Calculated properties

- GaCuPd<sub>2</sub> (P4/mmm), -0.8% (001) biaxial strain: r²SCAN density of states within about 0.2 eV of the Fermi level 0.181 states/eV per atom, mean Fermi velocity 6.269 10⁵ m/s, energy relative to the unstrained cell 1.101 meV/atom, mean in-plane stress, positive in tension -1.422 GPa
- Sr3Sb2O4Te2 (R-3m): HSE06+D3(BJ) electron effective mass 0.45 m_e
- ordered W<sub>0.75</sub>Mo<sub>0.25</sub>O<sub>3</sub> (Pmm2), -0.5% (010) biaxial strain: r²SCAN (remark: doubtful) hole mass (harmonic mean over directions) 1.604 m_e
- Zr<sub>5</sub>Sc (Cm), at p = 2 GPa: SevenNet-0 (machine-learned potential) volume 23.0 Å³/atom